DFT results

Task: estimate the LAK on r2SCAN geometries result for a Zn atom (neighbours O at 1.93, 1.98, 1.98 and 1.99 Å; nearest metal Zn at 2.89 Å; 4.16 Å from the defect) at interstitial H (charge 0; as H on metal; nearest metals Zn at 1.7 Å, Zn at 1.8 Å, Zn at 3.1 Å, Zn at 3.3 Å and Ga at 3.3 Å) in a-GaZnO (Ga:Zn = 1:5) (remark: a learned potential made the glass; the structure isn't a minimum in HSE06; this form is never the stable one in HSE06).
Answer: s-projected atomic spin population (PAW sphere) -0.004 electrons, p-orbital spin population in the atom's PAW sphere 0.001 electrons and d-projected spin population within the atomic PAW sphere 0.019 electrons

Q: What does HSE06 on r2SCAN geometries give for a Ga atom (neighbours O at 1.83, 1.85 and 1.89 Å; nearest metal Ga at 3.10 Å; 2.04 Å from the defect) with the most spin in its sphere at an O vacancy (charge +1; the missing O was bonded to 1 In and 3 Ga; nearest metals Ga at 2.0 Å, Ga at 2.3 Å, Ga at 2.4 Å, In at 2.5 Å and Ga at 3.7 Å) in amorphous InGaZnO4 (remark: a learned potential made the glass; it may ionize in a larger cell; this form is never the stable one in HSE06)?
A: The s-projected atomic spin population (PAW sphere) is 0.126 electrons, the p-orbital spin population in the atom's PAW sphere is 0.105 electrons and the d-projected spin population within the atomic PAW sphere is 0.006 electrons.

Task: estimate the LAK on r2SCAN geometries result for an In atom (neighbours O at 2.09, 2.10, 2.15, 2.23 and 2.47 Å; nearest metal Ga at 3.27 Å; 4.6 Å from the defect) at an O vacancy (charge +1; the missing O was bonded to 4 Ga; nearest metals Ga at 1.9 Å, Ga at 2.1 Å, Ga at 2.4 Å, Ga at 2.4 Å and Ga at 3.2 Å) in a-InGaO (In:Ga = 1:5) (remark: a learned potential made the glass; this form is never the stable one in HSE06).
Answer: s-projected atomic spin population (PAW sphere) 0.003 electrons, p-orbital spin population in the atom's PAW sphere 0.002 electrons and d-projected spin population within the atomic PAW sphere 0.000 electrons

Task: estimate the DFT-r2SCAN result for a Zn atom (neighbours O at 1.91, 1.95 and 2.02 Å; nearest metal Zn at 2.66 Å; 2.32 Å from the defect) at an O vacancy (charge +1; the missing O was bonded to 1 In and 3 Zn; nearest metals Zn at 1.3 Å, Zn at 1.7 Å, Zn at 2.3 Å, In at 2.6 Å and Zn at 3.3 Å) in a-InZnO (In:Zn = 1:5) (remark: a learned potential made the glass; it may ionize in a larger cell; this form is never the stable one in HSE06).
Answer: s-projected atomic spin population (PAW sphere) 0.002 electrons, p-orbital spin population in the atom's PAW sphere 0.000 electrons and d-projected spin population within the atomic PAW sphere 0.006 electrons

Task: estimate the LAK on r2SCAN geometries result for an O atom (neighbours Ga at 1.87 Å (which has 4 O), Ga at 1.97 Å (5 O), In at 2.11 Å (3 O); 3.3 Å from the defect) at an O vacancy holding one H (charge 0; as H on metal; the missing O was bonded to 3 Ga; nearest metals Ga at 1.8 Å, In at 2.0 Å, Ga at 2.7 Å, Ga at 3.3 Å and Ga at 3.4 Å) in a-InGaO (In:Ga = 1:1) (remark: a learned potential made the glass; this form is never the stable one in HSE06).
Answer: s-projected atomic spin population (PAW sphere) 0.003 electrons and p-orbital spin population in the atom's PAW sphere 0.058 electrons

Task: estimate the DFT-r2SCAN result for a Ga atom (neighbours O at 1.80, 1.84, 1.87 and 1.87 Å; nearest metal Zn at 2.93 Å; 4.58 Å from the defect) at an O vacancy (charge +1; the missing O was bonded to 2 Ga and 1 Zn; nearest metals Ga at 1.8 Å, Zn at 2.5 Å, Ga at 2.7 Å, Zn at 3.6 Å and Ga at 3.7 Å) in a-GaZnO (Ga:Zn = 1:1) (remark: a learned potential made the glass; this form is never the stable one in HSE06).
Answer: s-projected atomic spin population (PAW sphere) 0.004 electrons, p-orbital spin population in the atom's PAW sphere 0.004 electrons and d-projected spin population within the atomic PAW sphere 0.001 electrons

Q: What does LAK on r2SCAN geometries give for a Ga atom (neighbours O at 1.87, 1.88, 1.95 and 2.01 Å; H at 2.12 Å; nearest metal Ga at 2.63 Å; 1.9 Å from the defect) at an O vacancy holding one H (charge 0; as H on metal; the missing O was bonded to 3 Ga; nearest metals Ga at 1.7 Å, Ga at 1.9 Å, Ga at 2.1 Å, Ga at 2.8 Å and Ga at 3.1 Å) in non-crystalline Ga2O3 (remark: a learned potential made the glass; this form is never the stable one in HSE06)?
A: The s-projected atomic spin population (PAW sphere) is 0.059 electrons, the p-orbital spin population in the atom's PAW sphere is 0.044 electrons and the d-projected spin population within the atomic PAW sphere is 0.013 electrons.

Q: What does DFT-r2SCAN give for an In atom (neighbours O at 2.08, 2.11, 2.12, 2.23 and 2.23 Å; nearest metal Zn at 2.92 Å; 4.81 Å from the defect) at an O vacancy (charge +1; the missing O was bonded to 2 In, 1 Ga and 1 Zn; nearest metals Ga at 1.8 Å, In at 2.0 Å, Zn at 2.4 Å, In at 2.7 Å and In at 3.6 Å) in a-InGaZnO (In:Ga:Zn = 5:1:6) (remark: a learned potential made the glass; this form is never the stable one in HSE06)?
A: The s-projected atomic spin population (PAW sphere) is 0.002 electrons, the p-orbital spin population in the atom's PAW sphere is 0.002 electrons and the d-projected spin population within the atomic PAW sphere is 0.001 electrons.